Simulation summary

crystal, symmetry, system, theory, result
ordered Si₀.₅Ge₀.₅, "P3m1, No. 156", -1% uniaxial strain along [0001], GFN1-xTB (tight binding), "energy relative to the unstrained cell 0.906 meV/atom; uniaxial stress, positive in tension -1.256 GPa"
ordered LiTa₀.₅Nb₀.₅O₃, "Amm2, No. 38", -1.5% biaxial strain in the (100) plane, HSE06@PBE, computed smallest direct gap 5.419 eV
ordered In₀.₅Ga₀.₂₅Al₀.₂₅As, "Pmm2, No. 25", -1.6% biaxial strain in the (100) plane, DFT (PBEsol), longest distance from In to its first shell of neighbours 2.600 Å; strain normal to the (100) plane 1.163 %
InS, -, sheet, DFT (PBE), lowest optical phonon at the zone centre (negative if imaginary) 41.64 cm⁻¹